First-principles data

Compound & Symmetry & Case & Functional & Remark & Axial ¹⁰⁷Ag hyperfine coupling b (A∥ = a + 2b) [MHz] \\
\hline
Si-I & - & substitutional silver impurity, charge +1, spin 1, about Cs symmetry, nucleus: Ag with 4 Si at 2.47 to 2.54 Å, part of the defect, 2.49 Å from the atom with the most spin & hybrid DFT (HSE06) & transition-metal guests' couplings missed their lab check; the ground state is unsure; the orbital term is left out, and may be large & 9.15 \\
α-Al$_2$O$_3$ & R$\bar{3}$c & silver interstitial defect, charge +2, spin 1/2, about Ci symmetry, nucleus: Ag with 6 O at 2.07 to 2.18 Å and 2 Al at 2.30 Å, part of the defect and with the most spin & DD-PBE0 on HSE06 geometries & transition-metal guests' couplings missed their lab check; the orbital term is left out, and may be large & 33.8 \\
argutite (GeO$_2$) & - & silver substituting for germanium, charge -1, spin 1, about D2h symmetry, nucleus: Ag with 6 O at 2.04 to 2.06 Å, part of the defect and with the most spin & r2SCAN on HSE06 geometries & transition-metal guests' couplings missed their lab check; the orbital term is left out, and may be large & 2.68 \\